polar orthorhombic Hf0.5Zr0.5O2 (space group 29) with cation-site Gd at 6.25% and compensating O vacancies on 1.56% of the O sublattice, film orientation (111), biaxial strain 0%, one Hf15Zr15Gd2O63 SQS, switching path: uniform, via Pbcm, oxygen through the cation planes by HSE06 on r2SCAN+rVV10 geometries (remark: not checked against measurements) => barrier height for polarization switching 171.2 meV per formula unit
polar orthorhombic HfO2 (space group 29) with cation-site Ba at 3.12% and compensating O vacancies on 1.56% of the O sublattice, film orientation (001), biaxial strain -2%, one Hf31BaO63 SQS, switching path: uniform, via Pbcm, oxygen through the cation planes by HSE06 on r2SCAN+rVV10 geometries (remark: not checked against measurements) => barrier height for polarization switching 154.3 meV per formula unit
charge-compensated La/Ti co-doped polar orthorhombic Hf0.5Zr0.5O2 (Pca2_1) with La on 6.25% and Ti on 3.12% of cation sites and vacancies on 1.56% of O sites, stress-free, single Zr15Hf14La2TiO63 special quasirandom structure, collective polarization reversal through the Pbcm intermediate with oxygen crossing the cation planes by r2SCAN+rVV10 (remark: not checked against measurements) => barrier height for polarization switching 130.6 meV per formula unit, E_reversed − E_initial (dopants fixed in place) 6.4 meV per formula unit, switched charge density along c divided by two (Ps) 66.5 μC/cm2
polar orthorhombic HfO2 (space group 29) with cation-site Dy at 6.25% and compensating O vacancies on 1.56% of the O sublattice, stress-free, one Hf30Dy2O63 SQS, homogeneous ferroelectric reversal along the tetragonal-mediated path by LDA (remark: not checked against measurements; the tetragonal structure is distorted) => barrier height for polarization switching 60.8 meV per formula unit, E_reversed − E_initial (dopants fixed in place) 17.3 meV per formula unit, switched charge density along c divided by two (Ps) 51.8 μC/cm2